the reaction MoF6(g) + 7 SiHCl3(g) → MoSi2(s) + 7/2 SiCl4(g) + 3/2 SiF4(g) + 7 HCl(g) by r²SCAN+rVV10//rev-vdW-DF2 (remark: this method missed its lab check, putting depositions too far uphill) → electronic reaction energy -2.48 eV, reaction free energy with each gas at 1 bar (200 °C) -4.61 eV, reaction free energy with each gas at 1 bar (300 °C) -5.03 eV, reaction free energy with each gas at 1 bar (400 °C) -5.44 eV
reaction Ru(dmbd)(CO)3(g) + 15/2 O2(g) → Ru(s) + 9 CO2(g) + 5 H2(g), dmbd: 2,3-dimethylbutadiene by r²SCAN+rVV10//rev-vdW-DF2 (remark: this method missed its lab check, putting depositions too far uphill) → electronic reaction energy -28.99 eV, reaction free energy with each gas at 1 bar (200 °C) -32.47 eV, reaction free energy with each gas at 1 bar (300 °C) -33.05 eV, reaction free energy with each gas at 1 bar (400 °C) -33.64 eV
conversion of one MoO2I2(g) with 3 H2(g) to Mo(s), releasing 2 H2O(g) and 2 HI(g) by RPBE//rev-vdW-DF2 (remark: this method missed its lab check, putting depositions too far uphill) → electronic reaction energy 0.82 eV, reaction free energy with each gas at 1 bar (200 °C) 0.98 eV, reaction free energy with each gas at 1 bar (300 °C) 0.95 eV, reaction free energy with each gas at 1 bar (400 °C) 0.93 eV
Rh(CH2CHCH2)(CO)2 + 1/4 O2 → Rh + 5/6 CH3CHCH2 + 5/2 CO (solid Rh, all other species gaseous) by RPBE//rev-vdW-DF2 (remark: this method missed its lab check, putting depositions too far uphill) → electronic reaction energy 0.43 eV, reaction free energy with each gas at 1 bar (200 °C) -1.11 eV, reaction free energy with each gas at 1 bar (300 °C) -1.40 eV, reaction free energy with each gas at 1 bar (400 °C) -1.69 eV